The reaction O-H* + HfCp(NMe2)3 → O-Hf(C5H5)(NMe2)2* + HNMe2 (HfCp(NMe2)3 = (cyclopentadienyl)tris(dimethylamido)hafnium) at a full inhibitor layer of 1,2,4-triazole (bound by triazole + OH* → C2H2N3* + H2O; 3.4 per nm²), less one molecule per cell, on OH-terminated amorphous SiO₂ (4.1 OH nm⁻²) (1.45 nm² cell, gas at 10 Pa) was studied in transition-state theory on ωB97M-V//r2SCAN+rVV10 (remark: not checked against measurements; from a constrained structure, not a true saddle; one patch of a glass that a learned potential made; the slab has a lower form; with estimated vibrations), where its Arrhenius activation energy of the reaction from the adsorbed state (250 °C) equals 0.33 eV, its log10 of the rate constant of the reaction from the adsorbed state in s⁻¹ (250 °C) equals 7.1, its log10 of the reverse rate constant in s⁻¹ (250 °C) equals 0.8 and its log10 of the reaction probability per collision (250 °C) equals -3.1.
Within transition-state theory on ωB97M-V//r2SCAN+rVV10, the reaction O-H* + AlMe2(OiPr) → O-AlMe2* + iPrOH (AlMe2(OiPr) = isopropoxodimethylaluminium) on amorphous HfO2 with 6.7 OH per nm² (1.19 nm² cell, gas at 10 Pa) (remark: r2SCAN+rVV10 missed its lab check on sticking probabilities; includes a rearrangement of the surface; one patch of a glass that a learned potential made) is found to have a Arrhenius activation energy of the reaction from the adsorbed state (250 °C) of 0.62 eV and a log10 of the rate constant of the reaction from the adsorbed state in s⁻¹ (250 °C) of 6.9.